First-principles data

monoclinic Li2Ba2US5 (lithium barium uranium sulfide) [C2/m], at 300 K | r²SCAN | frequency below which phonons contribute 50% of κL 41 cm⁻¹ | frequency below which phonons contribute 90% of κL 97 cm⁻¹
triclinic C10H10MnN8O6 [P-1] | r2SCAN+rVV10 | F_vib(50 K) 186 meV per atom | F_vib(100 K) 185 meV per atom | F_vib(200 K) 179 meV per atom | F_vib(298 K) 170 meV per atom | F_vib(600 K) 121 meV per atom | F_vib(1000 K) 16 meV per atom
rhombohedral bismuth indate [R3c] | r²SCAN | NN In–O separation 2.12 Å | NN Bi–O separation 2.26 Å
trigonal Rb2PtC2 (rubidium platinum carbide) [P-3m1], at 300 K | r²SCAN | frequency below which phonons contribute 50% of κL 78 cm⁻¹ | frequency below which phonons contribute 90% of κL 324 cm⁻¹
orthorhombic Ca2MgAsP [Cmc21] | r2SCAN + SOC | intrinsic charge-carrier density (ni, 900 K) 3.2e+15 cm⁻³
monoclinic lithium manganese orthosilicate [Pc], at 300 K | r2SCAN+U | lattice contribution to the thermal conductivity 7.7 W m⁻¹ K⁻¹ | lattice contribution to thermal conductivity in the isotopically pure limit 7.8 W m⁻¹ K⁻¹ | lattice thermal conductivity at a grain size of 100 nm 4.8 W m⁻¹ K⁻¹ | lattice component of thermal diffusivity 2.9 mm²/s | CV per unit volume 2.69 MJ/(m³ K) | heat-capacity-weighted phonon–phonon linewidth in per cent of frequency 1.6
cubic Hf3GeO8 [P-43m], p-type carriers | HSE06 + SOC | thermoelectric power at 300 K and a carrier density of 1e+18 cm⁻³ 851 μV/K | thermoelectric power at 300 K and a carrier density of 1e+19 cm⁻³ 653 μV/K | thermoelectric power at 300 K and a carrier density of 1e+20 cm⁻³ 454 μV/K | thermoelectric power at 300 K and a carrier density of 1e+21 cm⁻³ 257 μV/K
monoclinic Ca2BiScO6 (calcium bismuth scandium oxide) [P21/c] | r²SCAN | 1D u_rms(Ca) at 298 K 0.085 Å | 1D u_rms(Bi) at 298 K 0.055 Å | 1D u_rms(Sc) at 298 K 0.064 Å | 1D u_rms(O) at 298 K 0.087 Å
wolframite-type magnesium molybdate, p-type carriers | HSE06 + SOC | thermoelectric power at 300 K and a carrier density of 1e+18 cm⁻³ 742 μV/K | thermoelectric power at 300 K and a carrier density of 1e+19 cm⁻³ 544 μV/K | thermoelectric power at 300 K and a carrier density of 1e+20 cm⁻³ 346 μV/K | thermoelectric power at 300 K and a carrier density of 1e+21 cm⁻³ 154 μV/K
gamma-phosphorus(V) nitride [Imm2], at 600 K | r²SCAN | median group velocity of heat-carrying phonons along the direction of lowest thermal conductivity 3.5 km/s | median heat-carrier lifetime in the least thermally conductive direction 8.8 ps
orthorhombic silicon dioxide [C2221], electron carriers | HSE06 + SOC | thermoelectric power at 900 K and a carrier density of 1e+18 cm⁻³ -559 μV/K | thermoelectric power at 900 K and a carrier density of 1e+19 cm⁻³ -362 μV/K | thermoelectric power at 900 K and a carrier density of 1e+20 cm⁻³ -176 μV/K
hexagonal Ru7B3 (ruthenium boride) [P63mc], at 300 K | r²SCAN (remark: metallic, and in good metals electrons carry most of the heat; the lattice part leaves out scattering by electrons, so may be too high) | electronic thermal conductivity LσT at 300 K (Wiedemann–Franz) 5.3 W m⁻¹ K⁻¹ | lattice thermal conductivity along the a axis 3.7 W m⁻¹ K⁻¹ | LTC along the b-axis 3.7 W m⁻¹ K⁻¹ | LTC along the c-axis 4.5 W m⁻¹ K⁻¹
MgIn2O4 [Imma], electrons | r2SCAN + SOC | highest power factor normalised by the relaxation time at 300 K 2.0 ×10¹⁰ W/(m K² s) | highest power factor normalised by the relaxation time at 600 K 5.6 ×10¹⁰ W/(m K² s) | highest power factor normalised by the relaxation time at 900 K 10 ×10¹⁰ W/(m K² s)
monoclinic Mg3PdO2(BO3)2 [C2/m], at 300 K | r²SCAN | lattice contribution to the thermal conductivity 25 W m⁻¹ K⁻¹ | lattice contribution to thermal conductivity in the isotopically pure limit 26 W m⁻¹ K⁻¹ | lattice thermal conductivity at a grain size of 100 nm 15 W m⁻¹ K⁻¹ | lattice component of thermal diffusivity 9.0 mm²/s | CV per unit volume 2.76 MJ/(m³ K) | heat-capacity-weighted phonon–phonon linewidth in per cent of frequency 0.79
monoclinic ZnH2C4O4 [C2/c], p-type carriers | HSE06 + SOC | thermoelectric power at 600 K and a carrier density of 1e+18 cm⁻³ 777 μV/K | thermoelectric power at 600 K and a carrier density of 1e+19 cm⁻³ 579 μV/K | thermoelectric power at 600 K and a carrier density of 1e+20 cm⁻³ 381 μV/K | thermoelectric power at 600 K and a carrier density of 1e+21 cm⁻³ 186 μV/K
rock-salt lanthanum monoantimonide [Fm-3m] | r2SCAN+rVV10 | Fermi-level density of states g(EF) in the presence of SOC 0.10 per eV per atom
BaSi2B2O8 [Pnma], electrons | HSE06 + SOC | thermoelectric power at 600 K and a carrier density of 1e+18 cm⁻³ -499 μV/K | thermoelectric power at 600 K and a carrier density of 1e+19 cm⁻³ -303 μV/K | thermoelectric power at 600 K and a carrier density of 1e+20 cm⁻³ -128 μV/K
CoSO4 [Pnma], at 300 K | r2SCAN+U | cubic-to-harmonic force ratio in percent at classical thermal displacements 13 | percent of heat-carrying phonon scattering due to four-phonon processes 13 | percentage contribution of tunneling to thermal conductivity 14
CdSiSb2 [I-42d], electrons | r2SCAN + SOC (remark: The undoped crystal's own electrons and holes change the coefficient by 10 μV/K or more up to 10¹⁸ per cm³ at 900 K, and the second set's often at heavier doping and lower temperature too. Those values hang on the gap, and on giving electrons and holes the same relaxation time. r2SCAN usually makes a gap too narrow. HSE06 gives these bands a gap of 0.84 eV) | max. power factor/τ (Seebeck magnitude ≥ 100 μV/K, T = 300 K) 12 ×10¹⁰ W/(m K² s) | max. power factor/τ (Seebeck magnitude ≥ 100 μV/K, T = 600 K) 44 ×10¹⁰ W/(m K² s)
tetragonal MgAu2O4 (magnesium gold oxide) [I41/a], electron carriers | HSE06 + SOC | thermoelectric power at 600 K and a carrier density of 1e+18 cm⁻³ -755 μV/K | thermoelectric power at 600 K and a carrier density of 1e+19 cm⁻³ -556 μV/K | thermoelectric power at 600 K and a carrier density of 1e+20 cm⁻³ -360 μV/K | thermoelectric power at 600 K and a carrier density of 1e+21 cm⁻³ -173 μV/K
monoclinic NaP2 (sodium phosphide) [C2/m] | r²SCAN | RMS atomic displacement (Na, a axis, 298 K) 0.152 Å | rms displacement of Na along the b axis at 298 K 0.159 Å | rms displacement of Na along c at 298 K 0.172 Å | RMS atomic displacement (P, a axis, 298 K) 0.113 Å | rms displacement of P along the b axis at 298 K 0.094 Å | rms displacement of P along c at 298 K 0.136 Å
orthorhombic calcium diazide [Fddd] | r²SCAN | F_vib(50 K) 109 meV per atom | F_vib(100 K) 107 meV per atom | F_vib(200 K) 97 meV per atom | F_vib(298 K) 81 meV per atom | F_vib(600 K) -1 meV per atom | F_vib(1000 K) -159 meV per atom
trigonal Mg2Ga2Se2S3 [P-3m1], p-type carriers | r2SCAN + SOC | highest power factor normalised by the relaxation time at 300 K 9.7 ×10¹⁰ W/(m K² s) | highest power factor normalised by the relaxation time at 600 K 19 ×10¹⁰ W/(m K² s) | highest power factor normalised by the relaxation time at 900 K 30 ×10¹⁰ W/(m K² s)
tetragonal CaRh2Ge2 (calcium rhodium germanide) [I4/mmm] | r²SCAN | highest phonon energy ħω_max 33 meV